DFT results

Compound & Method & Remark & Dissociation energy at 0 K [eV] \\
\hline
gas-phase dissociation Mg(NH2)(NEt2) → Mg(NH2) + NEt2 & r2SCAN-D4//ωB97X-D3(BJ) & not checked against measurements & 2.77 \\
reaction ReO$_{3}$H(g) → ReO$_{2}$H(g) + O(g) & CCSD(T)//ωB97X-D3(BJ) & not checked against measurements; some of this molecule's thresholds have a large triples correction; a ground state's spin is unsure & 6.72 \\